{"compound": "HfZrTiS6", "space_group": "Cm, monoclinic", "method": "HSE06+D3(BJ)", "formation energy [eV/atom]": -1.8}
{"compound": "ZrWCoSi2", "space_group": "I-4m2, tetragonal", "system": "biaxial ε∥ = +1.5%, (110) plane", "method": "PBEsol", "magnetic moment [μB/atom]": 0.3}
{"compound": "ZnLaAg2", "space_group": "R-3m, rhombohedral", "method": "HSE06", "bulk modulus [GPa]": 61}
{"compound": "MgSiO3", "space_group": "R32", "method": "r2SCAN", "lattice constant a [Å]": 4.840, "lattice constant c [Å]": 12.77, "density [g/cm³]": 3.859, "mean distance to the nearest neighbour [Å]": 1.836, "measured": "MgSiO3 (enstatite, Pbca): density = 3.2 g/cm³ (approximate value)"}
{"compound": "AgScSnO4", "space_group": "I-4, tetragonal", "method": "r2SCAN", "volume [Å³/atom]": 18}
{"compound": "SrZnOTe", "space_group": "P63mc, hexagonal", "system": "biaxial ε∥ = +1.5%, (10-10) plane", "method": "MACE-MPA-0 (machine-learned potential)", "volume [Å³/atom]": 24}
{"compound": "ordered Ga0.5Al0.5N", "space_group": "P4/nmm, tetragonal", "system": "biaxial ε∥ = -0.8%, (001) plane", "method": "r2SCAN", "volume [Å³/atom]": 9}
{"compound": "BaBi2O4", "space_group": "C2/m, monoclinic", "system": "under 4.5 GPa pressure", "method": "r2SCAN+D3(BJ)", "lattice constant a [Å]": 18.94, "lattice constant b [Å]": 4.362, "lattice constant c [Å]": 5.794, "density [g/cm³]": 8.594, "mean distance to the nearest neighbour [Å]": 2.140, "shortest distance from Bi to its first shell of neighbours [Å]": 2.013}